Calculated properties

Hf2ZrNbO8 (P-4m2), uniaxially strained by -0.75% along [110] by PBE (remark: doubtful: the average over energy may be far from the value at the Fermi level itself, and can even change the other way) → average DOS within approximately ±0.4 eV of the Fermi level 0.263 states/eV per atom
zinc blende SnC by HSE03 → computed direct gap Eg,dir 1.462 eV
SnBi4Te7 (P-3m1), +3.6% biaxial strain in the (0001) plane, other dimensions held by rev-vdW-DF2 (remark: doubtful: the gap is so narrow that the bands may be inverted) → direction-averaged hole mass mh (harmonic mean) 0.137 m_0
Li3Ag3Sn2 (R3m), uniaxially strained by +0.5% along [1-100] by PBE → average DOS within approximately ±0.2 eV of the Fermi level 0.260 states/eV per atom, energy relative to the unstrained structure -0.121 meV atom⁻¹, uniaxial stress (tension positive) -0.143 GPa
HoRu2Sn2 (I4/mmm) by PET-OMat-S (machine-learned potential) → Hill-averaged shear modulus GH 22.36 GPa, isotropic Young's modulus in the Voigt–Reuss–Hill (VRH) scheme 62.78 GPa, C11 131.4 GPa, C12 90.05 GPa, C13 96.92 GPa, C33 153.9 GPa
LaCl (R-3m) by r2SCAN+D3(BJ) → average DOS within approximately ±0.2 eV of the Fermi level 1.616 states/eV per atom, Fermi velocity averaged over the Fermi surface 0.973 10⁵ m/s
LuScSi2O7 (C2), +1.8% shear strain between [010] and [001] by AM05 → computed band gap 4.79 eV
TaNbN2 (C2/m) by PBE → average DOS within approximately ±0.2 eV of the Fermi level 0.361 states/eV per atom
Re2Si (I4/mmm) by PET-OMAD-S (machine-learned potential) → volume 13.4 Å³/atom
TiWCo6 (P4/mmm) by PET-OMat-S (machine-learned potential) → Hill-averaged shear modulus GH 123.5 GPa, isotropic Young's modulus in the Voigt–Reuss–Hill (VRH) scheme 309.9 GPa, C11 411.1 GPa, C12 60.41 GPa, C13 158.9 GPa, C33 310.7 GPa
Ge3Si3N8 (Cc) by PBE → me* 0.37 m_0
C14 Be2Fe (P63/mmc) by PBEsol → computed band gap 0.00 eV [experimental value: band gap = 0 eV (a metal, no gap)]
ThSb2 (P4/nmm), +1.5% biaxial strain in the (110) plane by PET-OMat-S (machine-learned potential) → lowest optical phonon frequency at Γ (imaginary shown as negative) 44.76 cm-1
AgIn (C2/m) by optB88-vdW → computed band gap 0.00 eV
PtCo2Ni (P3m1), uniaxially strained by -0.8% along [1-100] by PW91 → net spin moment 1.13 μ_B/atom
GaAs (F-43m), on the lattice of GaP by HSE03 → computed band gap 1.68 eV [experimental value: unstrained GaAs (F-43m): band gap = 1.4 eV (300 K)]
periclase (MgO) by r2SCAN+D3(BJ) → formation energy from the elements -3.04 eV/atom [experimental value: formation enthalpy = -146 kcal/mol (rock salt)]
hcp Ir (P63/mmc), +2% (0001) biaxial strain, out-of-plane dimension fixed by LAK → average DOS within approximately ±0.2 eV of the Fermi level 1.307 states/eV per atom, energy relative to the unstrained structure 24.46 meV atom⁻¹, mean in-plane stress (negative in compression) 12.93 GPa
NiC3P4 (I-42m), at a pressure of 4 GPa by r2SCAN (remark: doubtful) → average DOS within approximately ±0.2 eV of the Fermi level 0.024 states/eV per atom
MnBr2, 2D sheet by HSE06 → ionization energy 7.33 eV
CrOsO6 (P4/mbm), (001) biaxial strain, ε = +1% by LDA → computed band gap 0.00 eV
AgSbO3 (R-3c) by PBEsol → formation energy from the elements -0.95 eV/atom
TiSiO4 (Imm2), at a pressure of 7.5 GPa by r2SCAN (remark: doubtful) → direction-averaged hole mass mh (harmonic mean) 1.795 m_0
CoPdNi2Ge4 (Pm) by MACE-MPA-0 (machine-learned potential) → Hill-averaged shear modulus GH 53.09 GPa, isotropic Young's modulus in the Voigt–Reuss–Hill (VRH) scheme 139.6 GPa, Poisson's ratio (Hill) 0.315, polycrystalline longitudinal elastic wave velocity vl 4.851 km s⁻¹, polycrystalline shear wave velocity 2.522 km s⁻¹, θD from the mean sound velocity 346.5 K